{"compound": "beta-Ti3Au", "system": "Ag_Ti defect, on 1 of 24 sublattice sites", "method": "PBEsol", "density of states N(E) averaged over approximately E_F ± 0.4 eV [states/eV per atom]": 1.073}
{"compound": "hexagonal Ga1 Zr2", "space_group": "P6_3/mmc, No. 194", "method": "r2SCAN", "calculated E_gap [eV]": 0.00, "experiment": "Ga1 Zr2 (C16, I4/mcm): band gap 0 eV (a metal, no gap)"}
{"compound": "tetragonal Co1 La4 Te2", "space_group": "I4/mmm, No. 139", "system": "(100) facet, 9.7 Å thick film", "method": "HSE06", "calculated E_gap [eV]": 0.00}
{"compound": "trigonal Al1 As3 Ga3 P1", "space_group": "P3m1, No. 156", "method": "PBEsol", "volume per atom [A^3/atom]": 22.0}